Calculated properties

Task: estimate the PBEsol result for neutral H at an interstitial site (H_i) in K2PtCl6-type rubidium hexachlorozirconate (36-atom cell, from the pure elements).
Answer: formation energy 2.09 eV

Task: estimate the r2SCAN result for the neutral La vacancy (V_La) (6-fold site) in hexagonal LaPdNi3B [P6/mmm] (36-atom cell, from the pure elements).
Answer: formation energy 3.31 eV

Task: estimate the PBEsol result for neutral Cu at an interstitial site (Cu_i) in hexagonal BaCeN2 [P63/mmc] (32-atom cell, from the pure elements).
Answer: formation energy 2.45 eV

Task: estimate the optB88-vdW result for the neutral Sr vacancy (V_Sr) in tetragonal Sr2FeAlO6 [P4/mmm] (40-atom cell, from the pure elements) (remark: doubtful: it includes the strain energy of another functional's geometry).
Answer: formation energy 9.36 eV

Task: estimate the PET-OMat-S (machine-learned potential) result for a neutral Ag vacancy (site 1 of 5) in Ag5Cu4 [I4mm] (36-atom cell, Ag-rich).
Answer: formation energy 0.65 eV

Q: What does HSE06 give for a neutral H interstitial in BaOsCoO6 [P312] (27-atom cell, from the pure elements) (remark: doubtful: it includes the strain energy of another functional's geometry)?
A: The formation energy is -1.04 eV.

Task: estimate the r2SCAN+rVV10 result for the neutral P vacancy (V_P) (site 4 of 6) in monoclinic ordered GaP0.75As0.25 [Pm] (32-atom cell, from the pure elements) (remark: doubtful: it includes the strain energy of another functional's geometry).
Answer: formation energy 3.69 eV

Q: What does r2SCAN give for a neutral Hf vacancy (3-fold site) in Cr2Hf2C3 [R3m] (28-atom cell, from the pure elements) (remark: doubtful: it includes the strain energy of another functional's geometry)?
A: The formation energy is 4.59 eV.

Q: What does PBEsol give for a neutral Mo-on-Hf antisite in HfMoSb [I4/mmm] (30-atom cell, from the pure elements)?
A: The formation energy is 2.00 eV.

Q: What does PBEsol give for the neutral Y vacancy (V_Y) (site 1 of 3) in orthorhombic Y4S3O4 [Amm2] (33-atom cell, from the pure elements) (remark: doubtful)?
A: The formation energy is 11.87 eV.

Q: What does HSE06 give for the neutral O vacancy (V_O) (site 2 of 6) in monoclinic CdSnO2 [Pm] (24-atom cell, from the pure elements) (remark: doubtful: it includes the strain energy of another functional's geometry)?
A: The formation energy is 3.12 eV.

Task: estimate the r2SCAN result for a neutral Ca vacancy in Ca3Mg4 [P63/m] (28-atom cell, Mg-rich).
Answer: formation energy 0.88 eV